Simulation summary

| compound | symmetry | system | functional | remark | result |
|---|---|---|---|---|---|
| tetragonal CdZnS2 | P-4m2 | ε_[100] = -3%, uniaxial | Stillinger-Weber (force field) | - | volume 21.9 A^3/atom |
| MoSe2 | - | 2D sheet | HSE06@PBE | - | calculated lowest direct bandgap 1.978 eV |
| Mn2SSe | P-6m2 | at 10 GPa | DFT-r2SCAN | doubtful: the result may owe much to the strain of another method's geometry | DOS near E_F (about ±0.2 eV) 0.114 states/eV per atom; largest atomic spin magnetic moment 3.418 μ_B |
| In4Al2As5Sb | Cm | +2% biaxial strain in the (100) plane | PET-OMAD-S (machine-learned potential) | - | volume 28.1 A^3/atom |
| orthorhombic W3MoSe8 | Imm2 | - | DFT-HSE06 | - | calculated energy band gap 1.33 eV |
| rhombohedral SrGeSb | R3 | - | PET-OMAD-S (machine-learned potential) | - | volume 30.2 A^3/atom |
| cubic Pr2MnTiO6 | Fm-3m | - | DFT-PBEsol | not the ground state | density 7.206 g cm⁻³; ⟨d_NN⟩ 2.048 Å; lattice parameter along the a axis 7.623 Å; mean distance d_avg of the 6 nearest atoms from the Mn site 1.879 Å |
| CuGa5Se8 | F-43m | - | DFT-r2SCAN | - | lowest zone-center optical phonon frequency (negative if imaginary) 46.35 cm^-1 |
| trigonal WNbS3Te | P3m1 | - | PBE+D3(BJ) | - | volume 19.2 A^3/atom |
| Bi5SbSeTe8 | - | 2D sheet, uniaxially strained by +1.5% along a shortest lattice vector, transverse dimensions unchanged | DFT (LDA) | - | ionization potential 5.49 eV |
| orthorhombic GeSi3 | Pmn21 | +0.75% equibiaxial strain in (001) | DFT-PBEsol | - | lattice parameter along the a axis 3.911 Å; lattice parameter b 7.825 Å; lattice parameter c 5.445 Å; density 3.127 g cm⁻³; ⟨d_NN⟩ 2.368 Å; shortest Ge nearest-neighbour distance 2.397 Å |
| InTaS2Se2 | Pm | +1% biaxial strain in the (100) plane, other dimensions held | PBE+D3(BJ) | - | ⟨d_NN⟩ 2.527 Å; shortest Ta nearest-neighbour distance 2.400 Å; maximum first-shell bond length around tantalum 2.693 Å |